{"formula": "triclinic FeH10C8O12", "sg": "P-1, triclinic", "xc": "r²SCAN+U+rVV10", "bulk over shear modulus": 1.94, "longitudinal sound speed [km/s]": 5.25, "transverse sound speed [km/s]": 2.90, "mean sound speed [km/s]": 3.24, "Debye temperature [K]": 463, "minimum lattice thermal conductivity [W/(m K)]": 1.4}
{"formula": "tetragonal TaPt12Al3 intermetallic", "sg": "P4/mmm, tetragonal", "xc": "r²SCAN", "remark": "metallic, and in good metals electrons carry most of the heat", "bulk over shear modulus": 2.50, "longitudinal sound speed [km/s]": 4.62, "transverse sound speed [km/s]": 2.36, "mean sound speed [km/s]": 2.64, "Debye temperature [K]": 319, "minimum lattice thermal conductivity [W/(m K)]": 0.86}
{"formula": "tetragonal lanthanum bismuth antimonide (La4Bi2Sb)", "sg": "I-42d, tetragonal", "xc": "r²SCAN+rVV10", "remark": "metallic, and in good metals electrons carry most of the heat", "bulk over shear modulus": 1.76, "longitudinal sound speed [km/s]": 3.37, "transverse sound speed [km/s]": 1.92, "mean sound speed [km/s]": 2.13, "Debye temperature [K]": 196, "minimum lattice thermal conductivity [W/(m K)]": 0.38}
{"formula": "orthorhombic La4As3Te", "sg": "Pmmm, orthorhombic", "xc": "r²SCAN+rVV10", "remark": "metallic, and in good metals electrons carry most of the heat", "bulk over shear modulus": 1.70, "longitudinal sound speed [km/s]": 4.48, "transverse sound speed [km/s]": 2.57, "mean sound speed [km/s]": 2.86, "Debye temperature [K]": 272, "minimum lattice thermal conductivity [W/(m K)]": 0.55}
{"formula": "SrMoO2N", "sg": "P4/mmm", "xc": "r²SCAN", "remark": "metallic, and in good metals electrons carry most of the heat", "bulk over shear modulus": 1.75, "longitudinal sound speed [km/s]": 7.81, "transverse sound speed [km/s]": 4.45, "mean sound speed [km/s]": 4.94, "Debye temperature [K]": 635, "minimum lattice thermal conductivity [W/(m K)]": 1.7}
{"formula": "tetragonal Sc3MnNi2 intermetallic", "sg": "P4/mmm, tetragonal", "xc": "r²SCAN", "remark": "metallic, and in good metals electrons carry most of the heat", "bulk over shear modulus": 1.89, "longitudinal sound speed [km/s]": 5.48, "transverse sound speed [km/s]": 3.05, "mean sound speed [km/s]": 3.40, "Debye temperature [K]": 395, "minimum lattice thermal conductivity [W/(m K)]": 0.98}
{"formula": "monoclinic C14H4N2O8Pb2", "sg": "C2/c, monoclinic", "xc": "r²SCAN+rVV10", "bulk over shear modulus": 3.18, "longitudinal sound speed [km/s]": 3.20, "transverse sound speed [km/s]": 1.51, "mean sound speed [km/s]": 1.70, "Debye temperature [K]": 222, "minimum lattice thermal conductivity [W/(m K)]": 0.67}
{"formula": "tetragonal MgHfPd intermetallic", "sg": "P4/nmm, tetragonal", "xc": "r²SCAN", "remark": "metallic, and in good metals electrons carry most of the heat", "bulk over shear modulus": 1.99, "longitudinal sound speed [km/s]": 4.06, "transverse sound speed [km/s]": 2.23, "mean sound speed [km/s]": 2.49, "Debye temperature [K]": 280, "minimum lattice thermal conductivity [W/(m K)]": 0.68}